Task: estimate the transition-state theory on PBE0-D3(BJ) result for the gas-phase reaction Mo(NEtMe)4 → Mo(NHMe)(NEtMe)3 + C2H4 (remark: not checked against measurements).
Answer: log10 of the high-pressure-limit unimolecular rate constant k∞ in s⁻¹ at 200 °C -16.6, log10 of the high-pressure-limit unimolecular rate constant k∞ in s⁻¹ at 300 °C -11.3 and log10 of the high-pressure-limit unimolecular rate constant k∞ in s⁻¹ at 400 °C -7.5

Task: estimate the transition-state theory on ωB97M(2)//PBE0-D3(BJ) result for the gas-phase reaction Y(NEtMe)3 → YH(NEtMe)2 + MeN=CHMe (remark: not checked against measurements; the saddle lies below the separated products).
Answer: log10 of the high-pressure-limit unimolecular rate constant k∞ in s⁻¹ at 200 °C 1.0, log10 of the high-pressure-limit unimolecular rate constant k∞ in s⁻¹ at 300 °C 4.4 and log10 of the high-pressure-limit unimolecular rate constant k∞ in s⁻¹ at 400 °C 6.7

Task: estimate the transition-state theory on ωB97M(2)//PBE0-D3(BJ) result for the gas-phase reaction BH2F → BH + HF (remark: not checked against measurements; the saddle lies below the separated products).
Answer: log10 of the high-pressure-limit unimolecular rate constant k∞ in s⁻¹ at 200 °C -39.4, log10 of the high-pressure-limit unimolecular rate constant k∞ in s⁻¹ at 300 °C -30.0 and log10 of the high-pressure-limit unimolecular rate constant k∞ in s⁻¹ at 400 °C -23.4

Q: What does transition-state theory on CCSD(T)//PBE0-D3(BJ) give for the gas-phase reaction ZnMe(tBu) → ZnHMe + Me2C=CH2 (remark: not checked against measurements)?
A: The log10 of the high-pressure-limit unimolecular rate constant k∞ in s⁻¹ at 200 °C is -8.1, the log10 of the high-pressure-limit unimolecular rate constant k∞ in s⁻¹ at 300 °C is -4.3 and the log10 of the high-pressure-limit unimolecular rate constant k∞ in s⁻¹ at 400 °C is -1.5.

Task: estimate the transition-state theory on ωB97M-V//PBE0-D3(BJ) result for the gas-phase reaction V(NtBu)(NMe2)3 → V(NtBu)H(NMe2)2 + MeN=CH2 (remark: not checked against measurements).
Answer: log10 of the high-pressure-limit unimolecular rate constant k∞ in s⁻¹ at 200 °C -8.5, log10 of the high-pressure-limit unimolecular rate constant k∞ in s⁻¹ at 300 °C -4.8 and log10 of the high-pressure-limit unimolecular rate constant k∞ in s⁻¹ at 400 °C -2.1

Q: What does transition-state theory on CCSD(T)//PBE0-D3(BJ) give for the gas-phase reaction TeH(NEtMe) → Te + HNEtMe (remark: not checked against measurements; the products need a change of spin)?
A: The log10 of the high-pressure-limit unimolecular rate constant k∞ in s⁻¹ at 200 °C is -1.6, the log10 of the high-pressure-limit unimolecular rate constant k∞ in s⁻¹ at 300 °C is 0.9 and the log10 of the high-pressure-limit unimolecular rate constant k∞ in s⁻¹ at 400 °C is 2.7.

Task: estimate the transition-state theory on PBE0-D3(BJ) result for the gas-phase reaction SbH2(nPr) → SbH + C3H8 (remark: not checked against measurements; the products need a change of spin).
Answer: log10 of the high-pressure-limit unimolecular rate constant k∞ in s⁻¹ at 200 °C -5.9, log10 of the high-pressure-limit unimolecular rate constant k∞ in s⁻¹ at 300 °C -2.5 and log10 of the high-pressure-limit unimolecular rate constant k∞ in s⁻¹ at 400 °C -0.1

Q: What does transition-state theory on CCSD(T)//PBE0-D3(BJ) give for the gas-phase reaction Si(OMe)3(OiPr) → Si(OH)(OMe)3 + propene (remark: not checked against measurements)?
A: The log10 of the high-pressure-limit unimolecular rate constant k∞ in s⁻¹ at 200 °C is -14.9, the log10 of the high-pressure-limit unimolecular rate constant k∞ in s⁻¹ at 300 °C is -9.9 and the log10 of the high-pressure-limit unimolecular rate constant k∞ in s⁻¹ at 400 °C is -6.3.

Task: estimate the transition-state theory on ωB97M-V//PBE0-D3(BJ) result for the gas-phase reaction GeH3(NEt2) → GeH4 + EtN=CHMe (remark: not checked against measurements).
Answer: log10 of the high-pressure-limit unimolecular rate constant k∞ in s⁻¹ at 200 °C -21.0, log10 of the high-pressure-limit unimolecular rate constant k∞ in s⁻¹ at 300 °C -15.0 and log10 of the high-pressure-limit unimolecular rate constant k∞ in s⁻¹ at 400 °C -10.7

Q: What does transition-state theory on ωB97M(2)//PBE0-D3(BJ) give for the gas-phase reaction SbH2(OMe) → SbH3 + HCHO (remark: not checked against measurements)?
A: The log10 of the high-pressure-limit unimolecular rate constant k∞ in s⁻¹ at 200 °C is -14.2, the log10 of the high-pressure-limit unimolecular rate constant k∞ in s⁻¹ at 300 °C is -9.4 and the log10 of the high-pressure-limit unimolecular rate constant k∞ in s⁻¹ at 400 °C is -6.0.

Task: estimate the transition-state theory on CCSD(T)//PBE0-D3(BJ) result for the gas-phase reaction GaH2Ph → GaH + C6H6 (remark: not checked against measurements).
Answer: log10 of the high-pressure-limit unimolecular rate constant k∞ in s⁻¹ at 200 °C -15.3, log10 of the high-pressure-limit unimolecular rate constant k∞ in s⁻¹ at 300 °C -10.2 and log10 of the high-pressure-limit unimolecular rate constant k∞ in s⁻¹ at 400 °C -6.7

Q: What does transition-state theory on PBE0-D3(BJ) give for the gas-phase reaction ZnMe(NMe2) → ZnHMe + MeN=CH2 (remark: not checked against measurements)?
A: The log10 of the high-pressure-limit unimolecular rate constant k∞ in s⁻¹ at 200 °C is -6.0, the log10 of the high-pressure-limit unimolecular rate constant k∞ in s⁻¹ at 300 °C is -2.5 and the log10 of the high-pressure-limit unimolecular rate constant k∞ in s⁻¹ at 400 °C is -0.1.

Q: What does transition-state theory on ωB97M(2)//PBE0-D3(BJ) give for the gas-phase reaction SeH(nPr) → SeH2 + propene (remark: not checked against measurements)?
A: The log10 of the high-pressure-limit unimolecular rate constant k∞ in s⁻¹ at 200 °C is -17.1, the log10 of the high-pressure-limit unimolecular rate constant k∞ in s⁻¹ at 300 °C is -11.7 and the log10 of the high-pressure-limit unimolecular rate constant k∞ in s⁻¹ at 400 °C is -7.8.

Q: What does transition-state theory on PBE0-D3(BJ) give for the gas-phase reaction SnMe3(iPr) → SnHMe3 + propene (remark: not checked against measurements)?
A: The log10 of the high-pressure-limit unimolecular rate constant k∞ in s⁻¹ at 200 °C is -22.3, the log10 of the high-pressure-limit unimolecular rate constant k∞ in s⁻¹ at 300 °C is -16.0 and the log10 of the high-pressure-limit unimolecular rate constant k∞ in s⁻¹ at 400 °C is -11.6.

Task: estimate the transition-state theory on ωB97M(2)//PBE0-D3(BJ) result for the gas-phase reaction TaF4(NMe2) → TaHF4 + MeN=CH2 (remark: not checked against measurements; the saddle lies below the separated products).
Answer: log10 of the high-pressure-limit unimolecular rate constant k∞ in s⁻¹ at 200 °C -8.0, log10 of the high-pressure-limit unimolecular rate constant k∞ in s⁻¹ at 300 °C -4.3 and log10 of the high-pressure-limit unimolecular rate constant k∞ in s⁻¹ at 400 °C -1.7

Task: estimate the transition-state theory on r²SCAN-D4//PBE0-D3(BJ) result for the gas-phase reaction Ti(tBu)(NMe2)3 → TiH(NMe2)3 + Me2C=CH2 (remark: not checked against measurements).
Answer: log10 of the high-pressure-limit unimolecular rate constant k∞ in s⁻¹ at 200 °C -3.1, log10 of the high-pressure-limit unimolecular rate constant k∞ in s⁻¹ at 300 °C -0.2 and log10 of the high-pressure-limit unimolecular rate constant k∞ in s⁻¹ at 400 °C 1.8

Task: estimate the transition-state theory on ωB97M-V//PBE0-D3(BJ) result for the gas-phase reaction Mo(NtBu)2H(StBu) → Mo(NtBu)2 + tBuSH (remark: not checked against measurements; the saddle lies below the separated products; a ground state's spin is unsure; spin-contaminated; the products need a change of spin).
Answer: log10 of the high-pressure-limit unimolecular rate constant k∞ in s⁻¹ at 200 °C -11.3, log10 of the high-pressure-limit unimolecular rate constant k∞ in s⁻¹ at 300 °C -5.7 and log10 of the high-pressure-limit unimolecular rate constant k∞ in s⁻¹ at 400 °C -1.8

Task: estimate the transition-state theory on ωB97M(2)//PBE0-D3(BJ) result for the gas-phase reaction GaH2(NMe2) → GaH + HNMe2 (remark: not checked against measurements).
Answer: log10 of the high-pressure-limit unimolecular rate constant k∞ in s⁻¹ at 200 °C -14.4, log10 of the high-pressure-limit unimolecular rate constant k∞ in s⁻¹ at 300 °C -9.5 and log10 of the high-pressure-limit unimolecular rate constant k∞ in s⁻¹ at 400 °C -6.0

Task: estimate the transition-state theory on r²SCAN-D4//PBE0-D3(BJ) result for the gas-phase reaction InH2I → InH + HI (remark: not checked against measurements; the saddle lies below the separated products).
Answer: log10 of the high-pressure-limit unimolecular rate constant k∞ in s⁻¹ at 200 °C -3.0, log10 of the high-pressure-limit unimolecular rate constant k∞ in s⁻¹ at 300 °C -0.1 and log10 of the high-pressure-limit unimolecular rate constant k∞ in s⁻¹ at 400 °C 1.9

Task: estimate the transition-state theory on CCSD(T)//PBE0-D3(BJ) result for the gas-phase reaction ZnH(CF3) → Zn + CHF3 (remark: not checked against measurements).
Answer: log10 of the high-pressure-limit unimolecular rate constant k∞ in s⁻¹ at 200 °C -20.4, log10 of the high-pressure-limit unimolecular rate constant k∞ in s⁻¹ at 300 °C -14.3 and log10 of the high-pressure-limit unimolecular rate constant k∞ in s⁻¹ at 400 °C -10.0

Q: What does transition-state theory on PBE0-D3(BJ) give for the gas-phase reaction GeH3Et → GeH2 + C2H6 (remark: not checked against measurements)?
A: The log10 of the high-pressure-limit unimolecular rate constant k∞ in s⁻¹ at 200 °C is -12.6, the log10 of the high-pressure-limit unimolecular rate constant k∞ in s⁻¹ at 300 °C is -7.9 and the log10 of the high-pressure-limit unimolecular rate constant k∞ in s⁻¹ at 400 °C is -4.7.

Task: estimate the transition-state theory on ωB97M-V//PBE0-D3(BJ) result for the gas-phase reaction TaCl4(NEt2) → TaHCl4 + EtN=CHMe (remark: not checked against measurements; the saddle lies below the separated products).
Answer: log10 of the high-pressure-limit unimolecular rate constant k∞ in s⁻¹ at 200 °C -6.2, log10 of the high-pressure-limit unimolecular rate constant k∞ in s⁻¹ at 300 °C -2.8 and log10 of the high-pressure-limit unimolecular rate constant k∞ in s⁻¹ at 400 °C -0.3

Task: estimate the transition-state theory on CCSD(T)//PBE0-D3(BJ) result for the gas-phase reaction PEt3 → PHEt2 + C2H4 (remark: not checked against measurements).
Answer: log10 of the high-pressure-limit unimolecular rate constant k∞ in s⁻¹ at 200 °C -20.0, log10 of the high-pressure-limit unimolecular rate constant k∞ in s⁻¹ at 300 °C -14.0 and log10 of the high-pressure-limit unimolecular rate constant k∞ in s⁻¹ at 400 °C -9.9

Task: estimate the transition-state theory on r²SCAN-D4//PBE0-D3(BJ) result for the gas-phase reaction BiH2(NHMe) → BiH3 + HN=CH2 (remark: not checked against measurements).
Answer: log10 of the high-pressure-limit unimolecular rate constant k∞ in s⁻¹ at 200 °C -16.9, log10 of the high-pressure-limit unimolecular rate constant k∞ in s⁻¹ at 300 °C -11.6 and log10 of the high-pressure-limit unimolecular rate constant k∞ in s⁻¹ at 400 °C -7.9

Task: estimate the transition-state theory on PBE0-D3(BJ) result for the gas-phase reaction InMe2(NEt2) → InHMe2 + EtN=CHMe (remark: not checked against measurements).
Answer: log10 of the high-pressure-limit unimolecular rate constant k∞ in s⁻¹ at 200 °C -0.8, log10 of the high-pressure-limit unimolecular rate constant k∞ in s⁻¹ at 300 °C 1.7 and log10 of the high-pressure-limit unimolecular rate constant k∞ in s⁻¹ at 400 °C 3.5

Task: estimate the transition-state theory on r²SCAN-D4//PBE0-D3(BJ) result for the gas-phase reaction Mo(OMe)6 → MoH(OMe)5 + HCHO (remark: not checked against measurements).
Answer: log10 of the high-pressure-limit unimolecular rate constant k∞ in s⁻¹ at 200 °C -10.3, log10 of the high-pressure-limit unimolecular rate constant k∞ in s⁻¹ at 300 °C -6.2 and log10 of the high-pressure-limit unimolecular rate constant k∞ in s⁻¹ at 400 °C -3.3

Task: estimate the transition-state theory on ωB97M-V//PBE0-D3(BJ) result for the gas-phase reaction Mg(NMe2)2 → MgH(NMe2) + MeN=CH2 (remark: not checked against measurements; the saddle lies below the separated products).
Answer: log10 of the high-pressure-limit unimolecular rate constant k∞ in s⁻¹ at 200 °C -0.1, log10 of the high-pressure-limit unimolecular rate constant k∞ in s⁻¹ at 300 °C 2.4 and log10 of the high-pressure-limit unimolecular rate constant k∞ in s⁻¹ at 400 °C 4.1

Task: estimate the transition-state theory on ωB97M(2)//PBE0-D3(BJ) result for the gas-phase reaction BMe2(NMe2) → BHMe2 + MeN=CH2 (remark: not checked against measurements).
Answer: log10 of the high-pressure-limit unimolecular rate constant k∞ in s⁻¹ at 200 °C -14.7, log10 of the high-pressure-limit unimolecular rate constant k∞ in s⁻¹ at 300 °C -9.8 and log10 of the high-pressure-limit unimolecular rate constant k∞ in s⁻¹ at 400 °C -6.4

Q: What does transition-state theory on ωB97M(2)//PBE0-D3(BJ) give for the gas-phase reaction Ba(NEt2)2 → BaH(NEt2) + EtN=CHMe (remark: not checked against measurements; the saddle lies below the separated products)?
A: The log10 of the high-pressure-limit unimolecular rate constant k∞ in s⁻¹ at 200 °C is 2.4, the log10 of the high-pressure-limit unimolecular rate constant k∞ in s⁻¹ at 300 °C is 4.7 and the log10 of the high-pressure-limit unimolecular rate constant k∞ in s⁻¹ at 400 °C is 6.0.

Task: estimate the transition-state theory on ωB97M-V//PBE0-D3(BJ) result for the gas-phase reaction AlCl2(OiPr) → AlCl2(OH) + propene (remark: not checked against measurements).
Answer: log10 of the high-pressure-limit unimolecular rate constant k∞ in s⁻¹ at 200 °C -13.5, log10 of the high-pressure-limit unimolecular rate constant k∞ in s⁻¹ at 300 °C -8.7 and log10 of the high-pressure-limit unimolecular rate constant k∞ in s⁻¹ at 400 °C -5.3

Task: estimate the transition-state theory on CCSD(T)//PBE0-D3(BJ) result for the gas-phase reaction InH2F → InH + HF (remark: not checked against measurements).
Answer: log10 of the high-pressure-limit unimolecular rate constant k∞ in s⁻¹ at 200 °C -6.3, log10 of the high-pressure-limit unimolecular rate constant k∞ in s⁻¹ at 300 °C -2.8 and log10 of the high-pressure-limit unimolecular rate constant k∞ in s⁻¹ at 400 °C -0.4

Q: What does transition-state theory on r²SCAN-D4//PBE0-D3(BJ) give for the gas-phase reaction Ti(tBu)Cl3 → TiHCl3 + Me2C=CH2 (remark: not checked against measurements; the saddle lies below the separated products)?
A: The log10 of the high-pressure-limit unimolecular rate constant k∞ in s⁻¹ at 200 °C is -2.0, the log10 of the high-pressure-limit unimolecular rate constant k∞ in s⁻¹ at 300 °C is 0.7 and the log10 of the high-pressure-limit unimolecular rate constant k∞ in s⁻¹ at 400 °C is 2.6.